* SrZn2As2 (P-3m1): r²SCAN per-axis rms displacement of Sr atoms from equilibrium at 0 K 0.043 Å, per-axis rms displacement of Zn atoms from equilibrium at 0 K 0.049 Å, per-axis rms displacement of As atoms from equilibrium at 0 K 0.041 Å
* Ga2LiKCs4F12 (R-3m, #166): r²SCAN per-axis rms displacement of Cs atoms from equilibrium at 0 K 0.047 Å, per-axis rms displacement of K atoms from equilibrium at 0 K 0.055 Å, per-axis rms displacement of Li atoms from equilibrium at 0 K 0.091 Å, per-axis rms displacement of Ga atoms from equilibrium at 0 K 0.041 Å, per-axis rms displacement of F atoms from equilibrium at 0 K 0.070 Å
* orthorhombic TiEu2O5: r²SCAN per-axis rms displacement of Eu atoms from equilibrium at 0 K 0.031 Å, per-axis rms displacement of Ti atoms from equilibrium at 0 K 0.037 Å, per-axis rms displacement of O atoms from equilibrium at 0 K 0.057 Å
* BaNiP2O8 (P-3, #147): r²SCAN+U per-axis rms displacement of Ba atoms from equilibrium at 0 K 0.038 Å, per-axis rms displacement of Ni atoms from equilibrium at 0 K 0.033 Å, per-axis rms displacement of P atoms from equilibrium at 0 K 0.039 Å, per-axis rms displacement of O atoms from equilibrium at 0 K 0.056 Å
* RuOF (P42/m): r²SCAN per-axis rms displacement of Ru atoms from equilibrium at 0 K 0.030 Å, per-axis rms displacement of O atoms from equilibrium at 0 K 0.051 Å, per-axis rms displacement of F atoms from equilibrium at 0 K 0.059 Å
* RbYbO2 (R-3m): r²SCAN per-axis rms displacement of Rb atoms from equilibrium at 0 K 0.046 Å, per-axis rms displacement of Yb atoms from equilibrium at 0 K 0.030 Å, per-axis rms displacement of O atoms from equilibrium at 0 K 0.057 Å
* ordered Hg0.75Cd0.25S (I-42m, #121): r²SCAN+rVV10 per-axis rms displacement of Hg atoms from equilibrium at 0 K 0.050 Å, per-axis rms displacement of Cd atoms from equilibrium at 0 K 0.049 Å, per-axis rms displacement of S atoms from equilibrium at 0 K 0.055 Å
* Sn4AuNi2 (R-3m, #166): r²SCAN per-axis rms displacement of Ni atoms from equilibrium at 0 K 0.044 Å, per-axis rms displacement of Au atoms from equilibrium at 0 K 0.035 Å, per-axis rms displacement of Sn atoms from equilibrium at 0 K 0.037 Å
* Ba6AsP3 (R3): r²SCAN+rVV10 per-axis rms displacement of Ba atoms from equilibrium at 0 K 0.046 Å, per-axis rms displacement of As atoms from equilibrium at 0 K 0.052 Å, per-axis rms displacement of P atoms from equilibrium at 0 K 0.061 Å
* AuCoS2 (P63/mmc, #194): r²SCAN per-axis rms displacement of Co atoms from equilibrium at 0 K 0.035 Å, per-axis rms displacement of Au atoms from equilibrium at 0 K 0.038 Å, per-axis rms displacement of S atoms from equilibrium at 0 K 0.043 Å
* Zn3SeS2 (Cc, #9): r²SCAN per-axis rms displacement of Zn atoms from equilibrium at 0 K 0.047 Å, per-axis rms displacement of Se atoms from equilibrium at 0 K 0.041 Å, per-axis rms displacement of S atoms from equilibrium at 0 K 0.049 Å
* HfCrAgS4 (Cm, #8): r²SCAN per-axis rms displacement of Ag atoms from equilibrium at 0 K 0.060 Å, per-axis rms displacement of Cr atoms from equilibrium at 0 K 0.043 Å, per-axis rms displacement of Hf atoms from equilibrium at 0 K 0.035 Å, per-axis rms displacement of S atoms from equilibrium at 0 K 0.049 Å